When a neutral Ba vacancy in Ba2TiPbO6 in Fm-3m (supercell size: 30 atoms) is calculated with DFT-PBE, the cell spin magnetic moment is 1.927 Bohr magnetons and the max. atomic spin moment m_s is 0.159 Bohr magnetons. We ran DFT-PBE on a neutral Ge vacancy in rutile GeO2 in P42/mnm (24-atom cell) (remark: doubtful: the moment doesn't fit the electron count, so bands are partly filled on this k-mesh) and found that its cell spin magnetic moment is 3.756 Bohr magnetons and its max. atomic spin moment m_s is 0.489 Bohr magnetons. We ran DFT-r2SCAN on V substituting for Si (next to 3 N and 1 O) in BaSi6N8O in Cm (1 in 12) and found that its cell spin magnetic moment is 0.998 Bohr magnetons and its max. atomic spin moment m_s is 0.956 Bohr magnetons. When a neutral Te vacancy in ordered SnSe0.5Te0.5 in R-3m (supercell size: 28 atoms) is calculated with PW91 (remark: doubtful), the cell spin magnetic moment is 0.015 Bohr magnetons. When a neutral Cd-on-Sn antisite (site 2 of 2) in Cd2Sn3O8 in C2/m (supercell size: 26 atoms) is calculated with DFT (LDA), the cell spin magnetic moment is 2 Bohr magnetons and the max. atomic spin moment m_s is 0.302 Bohr magnetons. When a neutral Zn vacancy in normal spinel zinc orthostannate (supercell size: 28 atoms) is calculated with DFT-r2SCAN, the cell spin magnetic moment is 2 Bohr magnetons and the max. atomic spin moment m_s is 0.177 Bohr magnetons. We ran DFT (LDA) on a Br dopant on a Se site (next to 3 Bi) in a sheet of Bi3SbSe3Te3 (sublattice concentration 1/6) (remark: doubtful) and found that its cell spin magnetic moment is 0.000 Bohr magnetons and its max. atomic spin moment m_s is 0.000 Bohr magnetons. We ran DFT-PBE on a neutral interstitial O atom in hcp nickel (supercell size: 36 atoms) (remark: doubtful) and found that its cell spin magnetic moment is 23.83 Bohr magnetons. We ran DFT-PBEsol on a neutral Sc vacancy in ordered Sc0.75Al0.25N in Pm-3m (supercell size: 32 atoms) (remark: doubtful: the moment doesn't fit the electron count, so bands are partly filled on this k-mesh) and found that its cell spin magnetic moment is 0.890 Bohr magnetons and its max. atomic spin moment m_s is 0.099 Bohr magnetons. When a neutral Ba vacancy (10-fold site) in Ba3GeO5 in I4/mcm (36-atom cell) is calculated with DFT (LDA), the cell spin magnetic moment is 2 Bohr magnetons and the max. atomic spin moment m_s is 0.438 Bohr magnetons. We ran LAK on an As dopant on an O site (next to 3 Cd and 1 Zn) in CdZn2O3 in P6_3mc (sublattice concentration 1/18) (remark: doubtful: the moment doesn't fit the electron count, so bands are partly filled on this k-mesh) and found that its cell spin magnetic moment is 1.11 Bohr magnetons and its max. atomic spin moment m_s is 0.380 Bohr magnetons. We ran DFT (LDA) on a N dopant on a S site in ordered GaSe0.75S0.25 in P3m1 (sublattice concentration 1/4) (remark: doubtful) and found that its cell spin magnetic moment is 0.200 Bohr magnetons and its max. atomic spin moment m_s is 0.023 Bohr magnetons. When a neutral In-on-As antisite (next to 3 Al and 1 In) in In3GaAlAs5 in Cm (supercell size: 30 atoms) is calculated with LAK (remark: doubtful), the cell spin magnetic moment is 0.444 Bohr magnetons and the max. atomic spin moment m_s is 0.156 Bohr magnetons. We ran DFT-PBEsol on a neutral F self-interstitial in tetragonal magnesium fluoride (supercell size: 24 atoms) and found that its cell spin magnetic moment is 1 Bohr magnetons and its max. atomic spin moment m_s is 0.428 Bohr magnetons. We ran optB88-vdW on a Sb dopant on a Sn site in 2H-tin disulfide in P-3m1 (sublattice concentration 1/9) (remark: doubtful) and found that its cell spin magnetic moment is 0.480 Bohr magnetons and its max. atomic spin moment m_s is 0.071 Bohr magnetons. We ran PBE+D4 on a neutral interstitial Cu atom in α-cristobalite silica in P4_12_12 (supercell size: 24 atoms) and found that its cell spin magnetic moment is 0.941 Bohr magnetons and its max. atomic spin moment m_s is 0.859 Bohr magnetons.